Computed values

compound, case, functional, remark, smallest-magnitude principal value of the ¹¹⁹Sn hyperfine tensor [MHz], ¹¹⁹Sn hyperfine A-tensor eigenvalue with the second-largest absolute value [MHz], principal ¹¹⁹Sn hyperfine coupling constant of largest magnitude [MHz]
cassiterite (tin dioxide), "Mn incorporated on the Sn sublattice, charge +1, spin 2, about C2v symmetry, nucleus: Sn with 6 O at 2.05 to 2.11 Å, 3.7 Å from the atom with the most spin, mean of 4 alike", HSE06, the isotropic part lacks core polarization, -12.4, -12.6, -14.4